Calculated properties

1. β-brass (ZnCu): PBE theoretical electronic band gap 0.0 eV [lab value: band gap 0 eV (metallic, no gap)]
2. RuCo2NiSi4 (R-3m), ε_[11-20] = -2.4%, uniaxial: MACE-MPA-0 (machine-learned potential) V/N 11 Å³/atom